CrGaSe₃ (P2₁/m), in the ferromagnetic phase; r2SCAN+rVV10 (remark: doubtful); electron effective mass 1.71 m_e
ZrMoSe4 (Cm); r2SCAN-L (remark: doubtful: it includes the strain energy of another functional's geometry); E_f -0.92 eV per atom
Fe₃Si (triiron silicide) (Fm3̄m), in the ferromagnetic phase; MS1; magnetic moment 1.00 μB/atom; vs observed: Fe3Si (D0_3, Fm-3m): saturation moment per atom 1.15 μB (polycrystal, 300 K, MPMS magnetometry)
VMoPd₈ (P4/m), fixed VMoNi₈ cell; r²SCAN; density of electronic states g(E) within roughly 0.2 eV on either side of the Fermi level 0.635 states/eV per atom; GH 215.9 GPa; Young's modulus E in the Hill approximation 589.6 GPa; C11 966.0 GPa; C12 560.1 GPa; C13 657.5 GPa
ordered In₀.₂₅Ga₀.₇₅P₀.₂₅Sb₀.₇₅ (Amm2), +1.5% isotropic strain within the (100) plane; r²SCAN; 50th-percentile optical transition energy 3.251 eV; ΔE vs. the undeformed cell 4.605 meV atom⁻¹; avg. in-plane stress (+ = tension) 1.780 GPa
Fr₄CdP₂ (R3̄m); PET-MAD-S 1.6 (machine-learned potential); E_f -0.38 eV per atom
TaTiCo3Cu (R3m), +2.4% uniaxial strain along [0001]; r2SCAN+SOC; density of electronic states g(E) within roughly 0.2 eV on either side of the Fermi level 1.252 states/eV per atom; ΔE vs. the undeformed cell 6.981 meV atom⁻¹; axial stress under uniaxial loading (tensile positive) 7.112 GPa
CsCuCoS2 (I-4m2), +3% uniaxial strain along [001]; optB86b-vdW; magnetic moment 0.53 μB/atom
La₄Al₃Cd (C2/m); r²SCAN; elastic Debye temperature θD 260.9 K
MgSc₄Al₅ (P4/mmm), +1.5% isotropic strain within the (001) plane; r2SCAN+D3(BJ); volume 18.9 Å3/atom
TaW₅Nb (Fmm2); HSE; calculated band gap 0.00 eV
KGaSiS₄ (I4̄), 33% unlike-species pairs, I4̄ ordering; HSE; E_f -0.89 eV per atom
Ag₂LaSbTe₃S (Pm); PET-OMat-S+D3(BJ) (machine-learned potential); GH 14.96 GPa; Young's modulus E in the Hill approximation 40.64 GPa; Poisson's ratio (Voigt–Reuss–Hill average) 0.358; longitudinal sound velocity vl (polycrystalline) 3.146 km s⁻¹; polycrystalline shear wave velocity 1.477 km s⁻¹; elastic Debye temperature θD 165.0 K
CdBi₂S₄ (R3̄m), -0.75% strain applied along the [11̄00] axis; HSE06+D3; electron effective mass 0.24 m_e
Cs₂NaCoC₆N₆ (Fm3̄m), +3.6% isotropic strain within the (001) plane; GGA-PBEsol (remark: doubtful: two programs disagree under PBEsol); electron effective mass 6.20 m_e
CsRbOsO₄ (I4̄); GGA-PBEsol; volume 26.3 Å3/atom
Au₂HgSnSSe₃ (Cm); HSE (remark: doubtful: the gap is so narrow that the bands may be inverted); electron effective mass 0.08 m_e
Co₅Si (P3̄m1); MACE-MPA-0 (machine-learned potential); incompressibility 224 GPa
C₇H₁₁NO₄ (P2₁), pressure: 4 GPa; rVV10; reciprocal of the direction-averaged inverse hole effective mass 2.160 m_e
Mg2Al2Se5 (P-3m1); HSE06+D3; calculated direct band gap 2.192 eV; reciprocal of the direction-averaged inverse hole effective mass 0.658 m_e
CrRuP (Pnma), pressure: 7.5 GPa; rSCAN; calculated band gap 0.15 eV
WCo₃ (R3̄m), fixed NbCo₃ cell; BEEF-vdW; density of electronic states g(E) within roughly 0.4 eV on either side of the Fermi level 0.838 states/eV per atom; spin polarization around the Fermi energy -11.90 %; maximum local spin moment 0.474 μB
ReFeRhGe (F4̄3m); GGA-PBEsol (remark: doubtful: the cell is unstable against strain in DFT); C11 184.7 GPa; C12 280.0 GPa; C44 57.54 GPa
ordered InCuHfSe₂.₅S₀.₅ (Pm), -3% strain applied along the [100] axis; MACE-MPA-0 (machine-learned potential); ΔE vs. the undeformed cell 1.143 meV atom⁻¹; axial stress under uniaxial loading (tensile positive) -0.265 GPa